Calculated properties

Calculations on W2Al2S5O3 (P1) with HSE yield a ΔH_mix relative to WAlO₄ (P21/c) and WAlS₄ (P21/c) of 44.67 meV per atom.